NdO6SrTaZn in F-43m by SevenNet-l3i5 (machine-learned potential) (remark: not the ground state) → average volume per atom 13 Å³/atom